Calculations on LuIr2Si2 (P4/nmm) with DFT (r2SCAN) yield a magnetization M of 0.00 Bohr magnetons per atom. With DFT (r2SCAN), we obtain for Pb3In2Se6 (C2/m) a magnetization M of 0.00 Bohr magnetons per atom. With DFT (r2SCAN), we obtain for B3TaW (No. 63) a magnetization M of 0.00 Bohr magnetons per atom. With r²SCAN+rVV10, we obtain for LiOH (P4/nmm) a magnetization M of 0.00 Bohr magnetons per atom. Calculations on Cd4ScZr3 (No. 229) with DFT (r2SCAN) yield a magnetization M of 0.11 Bohr magnetons per atom. Calculations on Bi2DyIO4 (No. 123) with DFT (r2SCAN) (remark: 4f moments left out) yield a magnetization M of 0.00 Bohr magnetons per atom. With DFT-PBE, we obtain for MoH2 (P63mc) a magnetization M of 0.00 Bohr magnetons per atom. Calculations on BrH2ISr2 (No. 129) with r²SCAN+rVV10 yield a magnetization M of 0.00 Bohr magnetons per atom. Calculations on Cu2MoSe4 (No. 121) with r²SCAN+rVV10 yield a magnetization M of 0.00 Bohr magnetons per atom. Calculations on BLaNRe (No. 129) with DFT (r2SCAN) yield a magnetization M of 0.00 Bohr magnetons per atom. With DFT (r2SCAN), we obtain for FI2Na (No. 187) a magnetization M of 0.00 Bohr magnetons per atom. With r²SCAN+rVV10, we obtain for CsPdH4 (Cmcm) a magnetization M of 0.00 Bohr magnetons per atom. With DFT (r2SCAN), we obtain for Ag2S4SbTm (No. 3) (remark: 4f moments left out) a magnetization M of 0.00 Bohr magnetons per atom. With r²SCAN+rVV10, we obtain for TaNbTe4 (P2/m) (remark: the magnetic order is undecided) a magnetization M of 0.07 Bohr magnetons per atom. With DFT-PBEsol, we obtain for CuGaMg (No. 194) a magnetization M of 0.00 Bohr magnetons per atom. With DFT-PBEsol, we obtain for Rb2CdIn4As (Pmmn) a magnetization M of 0.00 Bohr magnetons per atom.